Al2 Cd1 O2 S2 in Imma was studied in r2SCAN (remark: doubtful: the cell and its end members may not have kept one structure), where its E_mix (ref. CdAl₂O₄ and CdAl₂S₄, both Fd-3m) equals 212.6 meV atom⁻¹.